crystal & symmetry & case & method & result \\
\hline
SrGa$_2$As$_2$O & R3m & - & r²SCANh & ε$_∞$ 7.64; lowest optical phonon frequency at Γ 65 1/cm; highest Γ-point phonon frequency including LO–TO splitting 659 1/cm \\
Pt2Ga2Al & P3m1 & - & DFT-r2SCAN & total magnetic moment per atom 0.00 μB per atom \\
(001) Ni$_5$SiTe$_2$ surface & I4/mmm & spin-paired calculation & r²SCAN+rVV10 & surface energy γ 0.24 J m-2 \\
Mg$_2$Si$_5$As$_8$ & P$\bar{4}$2m & - & DFT-r2SCAN & mass density 3.87 g/cm^3; atomisation energy per atom 3.51 eV atom⁻¹ \\
Sc$_{14}$Ni$_3$Ga$_3$ & P4$_2$/nmc & - & DFT-r2SCAN & smallest principal value of the plasma frequency tensor 0.38 eV; free-carrier plasma frequency along the direction where it is highest 1.40 eV; electron velocity at the Fermi level 1.44 10⁵ m/s; ρλ figure of merit 60.0 10⁻¹⁶ Ω m²; best-axis resistivity scaling figure of merit ρ$_0$ × λ 42.8 10⁻¹⁶ Ω m²; resistivity × electron MFP, worst axis 301.5 10⁻¹⁶ Ω m² \\
ZrSe$_3$ & P2$_1$/m & - & r²SCAN+rVV10 & mass density 5.66 g/cm^3; decomposition energy (negative if stable) -62 meV per atom; atomisation energy per atom 4.76 eV atom⁻¹ \\
MnSn$_2$ & I4/mcm & double counting: fixed, bands: r2scan, kelvin: 600 & r²SCAN+DMFT at 600 K with a fixed double counting, paramagnetic, with an assumed rate for phonons & ρ$_{DMFT}$(600 K) 110 μΩ-cm; thermopower at 600 K from DMFT 6 μV K⁻¹ \\
NdZn$_3$Pb & I4mm & - & DFT-r2SCAN & logarithmic average phonon frequency ω$_{log}$ in r2SCAN 8.1 meV; λ$_L$ (clean limit, r2SCAN) 57 nm; ξ$_0$ (clean limit, r2SCAN) 6949 nm; r2SCAN product λ⟨ω²⟩ of EPC constant and mean square phonon frequency 50 meV² \\